First-principles data

Crystal & Symmetry & System & Functional & Remark & Result \\
\hline
pristine Mo(110) & - & ordered monolayer of the amine C6H7N (R-NH2 → RNH2*, R = phenyl) & rev-vdW-DF2 & this kind of calculation missed its lab check & packing density with the lowest energy per molecule (out of 3.58, 4.09 and 4.77) 3.58 molecules/nm² \\
α-PtI$_4$ & - & - & rev-vdW-DF2 & not checked against measurements & formation energy (from solid Pt and I₂ gas) -0.44 eV/atom \\
SiMe3F adsorbed on TiN(111), with a full layer of NH in the places of the next N & - & molecular adsorbate, areal density 1.08 nm⁻² & r²SCAN+rVV10 & not checked against measurements; an idealized termination & adsorption energy (negative if bound) -0.44 eV \\
the gas-phase reaction CH2CHNCH2 → CH2CNCH2 + H & - & - & r²SCAN+rVV10//PBE0-D3(BJ) & not checked against measurements & reaction enthalpy at 298 K 365.9 kJ/mol \\
fcc Rh Σ3(112)[1$\bar{1}$0] symmetric tilt GB with S solute & - & at interstitial sites, 2.83 atoms nm⁻² of solute & PBEsol + Landauer transport & the same calculation in r2SCAN missed its lab check on pure metals' clean boundaries; the functionals differ widely on the added resistance; may not be converged & specific resistance added to the clean boundary's -0.012 fΩ m²; specific resistance 0.373 fΩ m²; mean electron reflection probability 46.2 %; Landauer conductance per area 1.237 ×10¹⁵ S/m² \\
Ge(100)-(2×1), with one Cl on each dimer atom & - & etch step (*Ge)2(*GeCl)GeCl + H2O(g) → (*Ge)2GeCl(OH) + *GeHCl (H2O breaking the Ge-Ge dimer bond), 1.28 nm² cell & r²SCAN+rVV10 & its k-points omit Γ, so the gap may be too wide & highest occupied level of the slab (before the step, relative to vacuum) -6.41 eV; lowest unoccupied level of the slab (before the step, relative to vacuum) -5.10 eV \\
S_Sc at the Al$_3$Sc(111)/α-quartz SiO$_2$(0001) coincidence interface with O-terminated SiO$_2$ & - & substituting on the most compressed Sc site, one solute atom per 0.87 nm², matched at 3:4 surface cells, rotated by 30°, SiO$_2$ strained by 1.7% and 1.7% & r2SCAN meta-GGA & not checked against measurements; an idealized interface, with no sites tried inside the SiO2; the partner has distorted; a lower structure may exist; the solute relaxes over 1 Å off that site & segregation energy from a substitutional site in bulk Al3Sc (negative if bound) -3.26 eV \\
wurtzite Al$_{0.75}$Sc$_{0.25}$N doped with O (6.25% of anion sites), charge-compensated by cation vacancies (2.08% of cation sites) & - & (0001)-oriented film at -1% biaxial strain, single Al$_{35}$Sc$_{12}$N$_{45}$O$_3$ special quasirandom structure & r²SCAN+rVV10 & not checked against measurements & longitudinal sound speed along c at open circuit 9.56 km/s \\
amorphous In-Ga-Zn oxide (In:Ga:Zn = 3:1:2) & - & O atom (bonded to 3 In and 1 Zn at 1.97 to 2.23 Å), defect-free, quenched sample 4 & r2SCAN meta-GGA & such values missed their lab check; a learned potential made the glass & quadrupole coupling C_Q of ¹⁷O 1.38 MHz; field-gradient asymmetry η 0.51 \\
gaseous In(OH) & - & - & PBE0-D3(BJ) & - & dipole moment 1.95 D; HOMO energy -6.80 eV; calculated HOMO-LUMO gap 5.38 eV; zero-point energy 29.4 kJ/mol; standard entropy at 298 K 256 J/(mol K); harmonic wavenumber of the strongest infrared band 547 cm-1 \\
two-atom system of uncharged Be and S in free space & - & lowest-energy state found, with respect to the isolated atoms & scalar-relativistic MP2 & not checked against measurements & interaction energy (0.1 Å apart) 4971.2 eV; interaction energy (0.125 Å apart) 3500.4 eV; interaction energy (0.15 Å apart) 2593.6 eV; interaction energy (0.2 Å apart) 1585.3 eV; interaction energy (0.25 Å apart) 1056.6 eV; interaction energy (0.3 Å apart) 731.5 eV \\
α-quartz SiO2 & P3221 & Hf on Si's site next to a vacancy of O, charge -1, spin 1/2, about C1 symmetry, nucleus: O with 2 Si at 1.60 to 1.62 Å, 3.58 Å from the atom with the most spin & PBEsol on HSE06 geometries & a lower, rearranged state exists & isotropic ¹⁷O hyperfine coupling a -16.7 MHz; axial ¹⁷O hyperfine coupling b (A∥ = a + 2b) -0.89 MHz; quadrupole coupling eQVzz/h of ¹⁷O -5.19 MHz; net spin on the atom (in its Voronoi cell) 0.033 electrons \\
a free-standing (001) film of 6 cation layers cut from polar orthorhombic (Pca21) ZrO2 & - & polar axis c, 1×2 cell, with 2 × (OH⁻ added on the positive face and H⁺ added on the negative face), doped with 1 Si for Zr per 53 Å² cell, dopants in the middle layers & PBEsol on r²SCAN+rVV10 geometries & not checked against measurements; sensitive to the arrangement of H; its sign can depend on which middle layer the dopants took & change on doping in the vacuum-level step (polarization's positive face minus polarization's negative face) 0.87 eV \\
the gas-phase reaction AgCl(PEt3) → AgCl + PEt3 & - & - & a collision-limit estimate on ωB97M(2)//PBE0-D3(BJ) & not checked against measurements & log10 of an upper bound on the high-pressure rate constant in s⁻¹ (200 °C) -3.5; log10 of an upper bound on the high-pressure rate constant in s⁻¹ (300 °C) 0.3; log10 of an upper bound on the high-pressure rate constant in s⁻¹ (400 °C) 3.0 \\
bare Cu(111) surface & - & one impact of a neutral 25 eV Ne atom, normal incidence, aimed 0.1 Å from the topmost Cu atom, impact parameters 0.10 Å to top-layer Cu and 1.36 Å to Cu lying 2.1 Å below the top, slab temperature 0 K, depth measured from the topmost host atom (negative above it) & r²SCAN molecular dynamics & the pseudopotentials make the closest collision's repulsion too low; one trajectory, not a mean & distance from the projectile to its nearest atom (at 0.8 fs) 3.47 Å; distance from the projectile to its nearest atom (at 5 fs) 2.82 Å; distance from the projectile to its nearest atom (at 9.3 fs) 2.18 Å; distance from the projectile to its nearest atom (at 13.6 fs) 1.54 Å; distance from the projectile to its nearest atom (at 18.5 fs) 1.13 Å; distance from the projectile to its nearest atom (at 23 fs) 1.56 Å \\
amorphous HfO2 with 6.7 OH per nm² & - & inhibitor layer of (tert-butyl)(dimethylamino)dimethylsilane (bound by SiMe2(tBu)(NMe2) + H* → SiC6H15* + C2H7N), 1.19 nm² cell & HSE06-D3(BJ)//r²SCAN+rVV10 & r2SCAN+rVV10 missed its lab check on layers' densities and losses; one patch of a glass that a learned potential made; this layer may not form & saturation coverage (until sites run out or further molecules gain over 0.5 eV less than the first) 1.7 molecules per nm² \\